Computed values

| crystal | symmetry | theory | result |
|---|---|---|---|
| Ni2IrGa | F-43m | DFT-r2SCAN | energy of formation -0.19 eV/atom |
| Rb2LiDyBr6 | Fm-3m | r²SCAN+rVV10 | bulk modulus 23 GPa |
| BaMgCu2Si2 | P-3m1 | DFT-r2SCAN | energy of formation -0.29 eV/atom |
| CaPdPtAl2 | P4/nmm | DFT-r2SCAN | unscreened plasma energy of free electrons 4.85 eV; least unscreened plasma energy over polarisations 3.98 eV; lowest plasmon 11.38 eV; plasmonic quality −ε1/ε2 at 633 nm 1.2; sunlight absorbed by an opaque piece 28 %; daylight through a 10 nm film 38 % |
| Tl2Sn2Se3 | C2/m | r²SCAN+rVV10 | volume 29.0 Å³/atom |
| Ti2Zn | Cmcm | DFT-r2SCAN | nearest neighbours (Ti–Zn) 2.70 Å |
| Cu3Al | I4/mmm | DFT-r2SCAN | electrons per atom (filled shells, Cu 3d) 9.7; band centre from the Fermi level (filled shells, Cu 3d) -3.50 eV; electrons per atom (filled shells, Al 3p) 2.8; band centre from the Fermi level (filled shells, Al 3p) -4.08 eV |
| Ca3Ni2Ga4 | C2/m | DFT-r2SCAN | permittivity at 633 nm (ε1) -5.8; permittivity at 633 nm (ε2) 14 |
| CsTlCo2Cl6 | C2/c | r²SCAN+U+rVV10 | nearest neighbours (Co–Cl) 2.23 Å; nearest neighbours (Tl–Cl) 3.06 Å; nearest neighbours (Cs–Cl) 3.51 Å |
| HfMoC2 | R3m | DFT-r2SCAN | volume 11.4 Å³/atom |
| Al4CON2 | I-42m | r²SCAN with spin–orbit coupling | valence spin splitting 0.00 meV; conduction spin splitting 0.00 meV |
| AgPtF6 | P-1 | r²SCAN shifted to the HSE06 gap | refractive index at long wavelengths 2.22; electronic permittivity 4.94; refractive index at 589 nm 2.68; birefringence at long wavelengths 0.246; birefringence at 589 nm 0.254; onset of direct absorption at 1 per μm 1.80 eV |
| Ba4NiSbO8 | Cmmm | DFT-HSE06 | theoretical least direct gap 2.08 eV; theoretical band gap with spin-orbit coupling 2.04 eV |
| Ta2NiIr | I4/mmm | DFT-r2SCAN | plasma frequency 6.30 eV; rms Fermi velocity 6.00 ×10⁵ m/s; resistivity times mean free path 7.87 ×10⁻¹⁶ Ω m²; lowest plasma frequency 6.25 eV; highest plasma frequency 6.39 eV; resistivity times mean free path along best axis 7.52 ×10⁻¹⁶ Ω m² |
| LaZr2Zn9 | R-3m | DFT-r2SCAN | plasma frequency 3.81 eV; rms Fermi velocity 4.82 ×10⁵ m/s; resistivity times mean free path 17.3 ×10⁻¹⁶ Ω m²; lowest plasma frequency 3.78 eV; highest plasma frequency 3.86 eV; resistivity times mean free path along best axis 16.8 ×10⁻¹⁶ Ω m² |
| Ti12SnBi3 | Pmmm | DFT-r2SCAN | states at the Fermi level per eV per atom of its element (Ti 3d) 0.90; states at the Fermi level per eV per atom of its element (Sn 5s) 0.007; states at the Fermi level per eV per atom of its element (Sn 5p) 0.16; states at the Fermi level per eV per atom of its element (Bi 6s) 0.005; states at the Fermi level per eV per atom of its element (Bi 6p) 0.092 |
| Ag5ZnGa2 | Pbam | DFT-r2SCAN | colour CIELAB (L*) 93; colour CIELAB (a*) 0.00; colour CIELAB (b*) 12; colour CIELAB (C*) 12 |
| KHg2MnCl8 | P-1 | r²SCAN+U+rVV10 | electron mass (at 10° from [101]) 5.7 m_e; electron mass (at 21° from [110]) 9.5 m_e |
| PdAu2Bi4 | R-3m | r²SCAN+rVV10 | states at the Fermi level 0.44 per eV per atom |
| SrPd(PO4)2 | C2/c | DFT-r2SCAN | electrons per atom (filled shells, Pd 4d) 7.8; band centre from the valence band top (filled shells, Pd 4d) -4.00 eV; electrons per atom (filled shells, P 3p) 1.0; band centre from the valence band top (filled shells, P 3p) -5.37 eV; electrons per atom (filled shells, O 2p) 5.0; band centre from the valence band top (filled shells, O 2p) -3.29 eV |
| (NO2)RhF6 | P2/m | r²SCAN+rVV10 | mean electron mass 21.00 m_e |
| MgAu5Ga | P4/mmm | DFT-r2SCAN | electrons per atom (filled shells, Au 5d) 9.7; band centre from the Fermi level (filled shells, Au 5d) -4.84 eV; electrons per atom (filled shells, Ga 4s) 1.3; band centre from the Fermi level (filled shells, Ga 4s) -7.45 eV; electrons per atom (filled shells, Ga 4p) 2.7; band centre from the Fermi level (filled shells, Ga 4p) -4.21 eV |
| KCeTe4 | P4/nbm | r²SCAN+rVV10 | mean electron mass 1.60 m_e |
| Y6BiAs3Se2 | C2/m | r²SCAN+rVV10 | resistivity times mean free path along worst axis 26.6 ×10⁻¹⁶ Ω m² |
| Ca3Si2O7 | Ima2 | DFT-r2SCAN | r2SCAN gap without the coupling 5.36 eV |
| Ba2Ag5In5 | Amm2 | DFT-r2SCAN | volume 26.2 Å³/atom |
| Ac2PtO4 | Cmce | DFT-r2SCAN | energy of formation -2.75 eV/atom |
| BaMg2Zn9 | R-3m | DFT-r2SCAN | states at the Fermi level 0.26 per eV per atom |
| ScNiGa | C2/m | DFT-r2SCAN | volume 15.7 Å³/atom |
| MgNi2O3 | P-3m1 | r²SCAN+U | bulk over shear modulus 1.68; longitudinal sound speed 7.85 km/s; transverse sound speed 4.52 km/s; mean sound speed 5.02 km/s; Debye temperature 714 K; minimum lattice thermal conductivity 2.1 W/(m K) |
| Nb2FeNiSn2 | I-42d | DFT-HSE06 | theoretical least direct gap 1.21 eV; theoretical band gap with spin-orbit coupling 0.62 eV; theoretical least direct gap with spin-orbit coupling 1.20 eV |
| FeIrSb6 | C2/m | r²SCAN+rVV10 | electrons per atom (filled shells, Fe 3d) 7.0; band centre from the Fermi level (filled shells, Fe 3d) -1.82 eV; electrons per atom (filled shells, Ir 5d) 8.2; band centre from the Fermi level (filled shells, Ir 5d) -2.99 eV; electrons per atom (filled shells, Sb 5s) 1.7; band centre from the Fermi level (filled shells, Sb 5s) -9.31 eV |